amorphous GaZnO_x (Ga/Zn = 1/2), Ga atom (bonded to 4 O; 3.73 Å from the defect) at an O vacancy holding one H (charge +1; as H on metal; the missing O was bonded to 1 Ga and 3 Zn; nearest metals Zn at 1.8 Å, Zn at 1.9 Å, Zn at 2.8 Å, Ga at 3.0 Å and Zn at 3.2 Å) / LAK on r²SCAN geometries (remark: such values missed their lab check; a learned potential made the glass; includes a lasting rearrangement of the glass) / NQCC C_Q for Ga-71 -11.8 MHz
amorphous InGaO_x (In/Ga = 1/5), Ga atom (bonded to 5 O at 1.87 to 2.20 Å), quenched, defect-free, sample ID 8 / r2SCAN (remark: such values missed their lab check; a learned potential made the glass) / NQCC C_Q for Ga-71 -13.9 MHz / quadrupolar asymmetry 0.35
amorphous InGaO_x (In/Ga = 1/1), Ga atom (bonded to 5 O at 1.94 to 2.03 Å), quenched, defect-free, sample ID 8 / HSE06 on r²SCAN geometries (remark: such values missed their lab check; a learned potential made the glass) / NQCC C_Q for Ga-71 21.1 MHz
amorphous GaZnO_x (Ga/Zn = 1/1), Ga atom (with a share of the trapped electrons; neighbours O at 1.85, 1.92 and 1.94 Å; nearest metal Zn at 2.43 Å; 1.47 Å from the defect) at an O vacancy with one H 2.8 Å away (charge -1; as H on metal; the missing O was bonded to 2 Ga and 1 Zn; the metals nearest to the vacant site are Ga at 1.5 Å, Zn at 1.9 Å, Ga at 2.1 Å, Zn at 3.3 Å and Ga at 3.4 Å) / LAK on r²SCAN geometries (remark: such values missed their lab check; a learned potential made the glass; metals trap two of the electrons) / NQCC C_Q for Ga-71 23.0 MHz / quadrupolar asymmetry 0.81
amorphous In-Ga-Zn oxide (In:Ga:Zn = 1:3:6), Ga atom (bonded to 4 O; 3.60 Å from the defect) at an O vacancy with one H 2.3 Å away (charge -1; as H on metal; the missing O was bonded to 1 Ga and 3 Zn; the metals nearest to the vacant site are Ga at 1.5 Å, Zn at 1.7 Å, Zn at 1.7 Å, Zn at 2.6 Å and In at 3.4 Å) / HSE06 on r²SCAN geometries (remark: such values missed their lab check; a learned potential made the glass; metals trap two of the electrons, and in HSE06 such forms are almost never as stable as charge +1) / NQCC C_Q for Ga-71 -12.3 MHz
amorphous Ga-Zn oxide (Ga:Zn = 2:1), Ga atom (bonded to 4 O at 1.83 to 1.92 Å), defect-free, quenched sample 5 / HSE06 on r²SCAN geometries (remark: such values missed their lab check; a learned potential made the glass) / NQCC C_Q for Ga-71 -25.0 MHz
Ga2O3 in the amorphous phase, Ga atom (bonded to 4 O at 1.82 to 1.89 Å) (the 4th highest in coupling of 4 such), quenched, defect-free, sample ID 8 / HSE06 on r²SCAN geometries (remark: such values missed their lab check; a learned potential made the glass) / NQCC C_Q for Ga-71 -23.6 MHz
amorphous Ga-Zn oxide (Ga:Zn = 5:1), Ga atom (neighbours O at 1.78, 1.84, 1.88 and 2.09 Å; nearest metal Ga at 3.11 Å; 1.68 Å from the defect) at an O vacancy (charge +2; the missing O was bonded to 3 Ga; nearest metals Ga at 1.7 Å, Ga at 2.4 Å, Ga at 2.7 Å, Ga at 2.9 Å and Ga at 3.2 Å) / HSE06 on r²SCAN geometries (remark: such values missed their lab check; a learned potential made the glass) / NQCC C_Q for Ga-71 33.5 MHz / quadrupolar asymmetry 0.55
amorphous InGaZnO_x (In/Ga/Zn molar ratio 1/2/1), Ga atom (bonded to 4 O; 2.60 Å from the defect) at an O vacancy with one H 3.3 Å away (charge -1; as H on metal; the missing O was bonded to 2 Ga and 1 Zn; the metals nearest to the vacant site are In at 1.5 Å, Ga at 1.8 Å, Zn at 2.1 Å, In at 3.2 Å and Ga at 3.3 Å) / HSE06 on r²SCAN geometries (remark: such values missed their lab check; a learned potential made the glass; metals trap two of the electrons, and in HSE06 such forms are almost never as stable as charge +1; the sign means little, as η is near 1) / NQCC C_Q for Ga-71 12.9 MHz
amorphous In-Ga oxide (In:Ga = 2:1), Ga atom (bonded to 4 O at 1.83 to 1.94 Å), defect-free, quenched sample 7 / r2SCAN (remark: such values missed their lab check; a learned potential made the glass) / NQCC C_Q for Ga-71 29.4 MHz / quadrupolar asymmetry 0.76
amorphous InGaO_x (In/Ga = 1/2), Ga atom (bonded to 4 O; 2.62 Å from the defect) at an O vacancy holding one H (charge +1; as H on metal; the missing O was bonded to 3 Ga; nearest metals Ga at 1.9 Å, Ga at 1.9 Å, Ga at 2.6 Å, In at 3.2 Å and Ga at 3.3 Å) / LAK on r²SCAN geometries (remark: such values missed their lab check; a learned potential made the glass) / NQCC C_Q for Ga-71 13.7 MHz
amorphous InGaZnO_x (In/Ga/Zn molar ratio 1/4/1), Ga atom (bonded to 5 O at 1.85 to 2.17 Å), quenched, defect-free, sample ID 6 / r2SCAN (remark: such values missed their lab check; a learned potential made the glass) / NQCC C_Q for Ga-71 -30.6 MHz / quadrupolar asymmetry 0.40
amorphous InGaZnO_x (In/Ga/Zn molar ratio 1/3/2), Ga atom (bonded to 4 O; 3.68 Å from the defect) at an O vacancy with one H 2.5 Å away (charge -1; as H on metal; the missing O was bonded to 2 In, 1 Ga and 1 Zn; the metals nearest to the vacant site are In at 1.8 Å, In at 1.9 Å, Ga at 2.3 Å, Zn at 2.5 Å and Zn at 3.7 Å) / r2SCAN (remark: such values missed their lab check; a learned potential made the glass; metals trap two of the electrons, and in HSE06 such forms are almost never as stable as charge +1) / NQCC C_Q for Ga-71 17.2 MHz / quadrupolar asymmetry 0.55
amorphous InGaZnO_x (In/Ga/Zn molar ratio 3/2/1), Ga atom (bonded to 4 O at 1.85 to 1.90 Å), quenched, defect-free, sample ID 4 / r2SCAN (remark: such values missed their lab check; a learned potential made the glass) / NQCC C_Q for Ga-71 14.9 MHz / quadrupolar asymmetry 0.64
amorphous InGaO_x (In/Ga = 3/1), Ga atom (bonded to 4 O at 1.81 to 1.86 Å) (the 2nd highest in coupling of 3 such), quenched, defect-free, sample ID 7 / HSE06 on r²SCAN geometries (remark: such values missed their lab check; a learned potential made the glass) / NQCC C_Q for Ga-71 -10.6 MHz
amorphous In-Ga-Zn oxide (In:Ga:Zn = 1:1:2), Ga atom (bonded to 4 O; to 5 O without the defect; 3.18 Å from the defect) at interstitial H (charge -1; as H on metal; nearest metals Zn at 1.7 Å, Ga at 1.7 Å, Zn at 2.6 Å, Ga at 3.2 Å and In at 3.3 Å) / HSE06 on r²SCAN geometries (remark: such values missed their lab check; a learned potential made the glass; usually not the lowest form at this charge; includes a lasting rearrangement of the glass) / NQCC C_Q for Ga-71 16.0 MHz